Calculated properties

- In7AlAs8 (space group F-43m), O on As's site, site 16e at 0.88 0.88 0.88, in the growth that favours it most: r²SCAN+rVV10 with HSE06 band edges energy of defect formation with the Fermi level at the gap centre 3.26 eV
- Zn<sub>2</sub>SiO<sub>4</sub>-II, P<sub>Si</sub> center, growth conditions most conducive to defect formation: r²SCAN with HSE06 band edges energy of defect formation with the Fermi level at the gap centre -1.02 eV
- Ba2Si (space group Pnma), interstitial Si, in the growth that favours it most: r²SCAN with HSE06 band edges (remark: further charges may be stable) energy of defect formation with the Fermi level at the gap centre 1.24 eV
- Na3AgO2 (space group Ibam), O vacancy, in the growth that favours it most: r²SCAN with HSE06 band edges (remark: further charges may be stable) energy of defect formation with the Fermi level at the gap centre 2.23 eV